Q: What does PBEsol give for CdHgZn4S6 (P3m1)?
A: The lowest optical phonon at the zone centre (negative if imaginary) is 24.38 cm⁻¹.

Task: estimate the HSE06 result for MgCdZnO3 (Cm, #8).
Answer: volume 13.2 Å³/atom

Q: What does PBEsol give for SrGeS2 (R-3m, #166)?
A: The hole mass (harmonic mean over directions) is 0.486 m_e, the shear modulus (Hill average) is 36.67 GPa, the Young's modulus (Hill average) is 91.75 GPa, the elastic constant C11 is 104.3 GPa and the elastic constant C12 is 29.59 GPa.

Q: What does r2SCAN give for Zn2GeSiN4 (Pm, #6)?
A: The electron effective mass is 0.23 m_e.

Q: What does PBEsol give for PbCd2S3 (Imm2, #44) (+1.5% strain applied along the [001] axis)?
A: The volume is 27.7 Å³/atom.

Task: estimate the r2SCAN result for MgZn3O4 (Cmmm, #65) (-0.8% strain applied along the [100] axis).
Answer: volume 9.6 Å³/atom

Task: estimate the HSE06 result for BeZn4SSe4 (R3m, #160).
Answer: computed smallest direct gap 2.716 eV

Q: What does GFN1-xTB (tight binding) give for Si3Ge5 (Pmm2, #25)?
A: The volume is 23.4 Å³/atom.

Task: estimate the PBEsol result for Ti3VCN (Imm2, #44).
Answer: resistivity at 300 K 48.7 μΩ cm

Q: What does LDA give for Hg4Zn4Se3S5 (P1)?
A: The formation energy is -0.54 eV/atom.

Task: estimate the PBEsol result for Sc2NiSb (Amm2, #38).
Answer: density of states within about 0.2 eV of the Fermi level 0.645 states/eV per atom, mean Fermi velocity 2.794 10⁵ m/s, shear modulus (Hill average) 50.11 GPa, Young's modulus (Hill average) 128.2 GPa, Poisson's ratio (Hill average) 0.279 and longitudinal speed of sound in a polycrystal 5.329 km/s

Q: What does HSE06 give for GeSe (P3m1, #156)?
A: The computed band gap is 0.52 eV.
When GeSe (orthorhombic, Pnma) is measured, the band gap is 1.16 eV.

Task: estimate the r2SCAN result for Zr3NbSi4 (Pm, #6).
Answer: mean distance from the Nb site to its 7 nearest neighbours 2.723 Å

Task: estimate the PET-OMat-S (machine-learned potential) result for SrNiZnAl2 (I4mm, #107) (remark: without LO-TO splitting).
Answer: highest zone-center phonon 284 cm-1

Q: What does HSE06 give for Pt2Cu (C2/c, #15)?
A: The density of states within about 0.2 eV of the Fermi level is 0.696 states/eV per atom.

Task: estimate the rSCAN result for WMoRh2 (Pmm2, #25) (remark: doubtful: it includes the strain energy of another functional's geometry).
Answer: formation energy -0.17 eV/atom

Q: What does PBEsol+DMFT give for Ag2RuBr6 (Fm-3m, #225) (with the lattice vectors of K2RuBr6)?
A: The largest lasting moment of a d shell in the paramagnet is 1.711 μB and the largest instantaneous moment of a d shell is 2.125 μB.

Task: estimate the PBEsol result for Al2In2GaN5 (R-3m).
Answer: lowest optical phonon at the zone centre (negative if imaginary) 87.23 cm⁻¹, mean electronic relative permittivity 7.634, long-wavelength refractive index (mean over directions) 2.763 and birefringence (extraordinary less ordinary index) 0.072

Q: What does HSE06 give for BeCu2BrCl3 (Cm, #8)?
A: The computed smallest direct gap is 3.849 eV.

Q: What does r²SCAN+D3(BJ) give for CrVO4-type GaPO4 (remark: without LO-TO splitting)?
A: The highest zone-center phonon is 1178 cm-1.

Q: What does PET-OMat-S+D3(BJ) (machine-learned potential) give for SbAs3S2Se4 (Cm, #8)?
A: The shear modulus (Hill average) is 20.19 GPa, the Young's modulus (Hill average) is 50.32 GPa, the highest zone-centre vibration of the computed cell is 258.8 cm⁻¹ and the Poisson's ratio (Hill average) is 0.246.

Q: What does SCAN+rVV10 give for Li2Ca4PNSe2 (I4/mmm, #139)?
A: The volume is 21.6 Å³/atom.

Task: estimate the r2SCAN result for WV3C4 (Amm2, #38).
Answer: volume 11.7 Å³/atom

Task: estimate the r²SCAN+D3(BJ) result for K2SiAs2 (Ibam).
Answer: computed band gap 1.34 eV

Task: estimate the optB88-vdW result for Sn2SSe (I41/amd) (remark: without LO-TO splitting).
Answer: highest zone-center phonon 156 cm-1

Q: What does PET-MAD-S 1.6 (machine-learned potential) give for In5Ga2As3Bi4 (R3m)?
A: The bulk modulus is 43 GPa.

Q: What does PBEsol give for GeSe2 (I-42d, #122) (-3% (110) biaxial strain)?
A: The volume is 26.1 Å³/atom.

Task: estimate the r2SCAN result for TiHf2NbC2 (Pm).
Answer: density 9.614 g/cm³, mean distance to the nearest neighbour 2.166 Å, lattice constant a 5.233 Å, lattice constant b 3.235 Å, lattice constant c 5.464 Å and β of the conventional cell 103.0 °

Q: What does rev-vdW-DF2 give for V4Se3S5 (Cm, #8) (remark: doubtful: it includes the strain energy of another functional's geometry)?
A: The energy of mixing from VSe2 and VS2 in the R-3m structure is 3.477 meV/atom.

Task: estimate the HISS+SOC result for Cs2Ca2SbBi (P4mm, #99).
Answer: bulk modulus 17 GPa

Task: estimate the PET-OMat-S+D3(BJ) (machine-learned potential) result for HfW2O8 (P-3m1, #164).
Answer: volume 17.0 Å³/atom

Q: What does MACE-MPA-0 (machine-learned potential) give for SrMg2H6 (P4/mmm) (at 4 GPa)?
A: The lowest optical phonon at the zone centre (negative if imaginary) is 158.1 cm⁻¹.